Computed values

## GeLa$_3$S$_2$ (P$\bar{3}$m1, #164)
PBEsol results
volume per atom: 26.3 Å³ per atom